Simulation summary

Crystal  Symmetry  Theory  Volume per atom [Å3/atom]
tetragonal Sr2NiH4  I4/mmm, tetragonal  r2SCAN  14
ZnPS3  P-1  PET-OMat-S+D3(BJ) (machine-learned potential)  21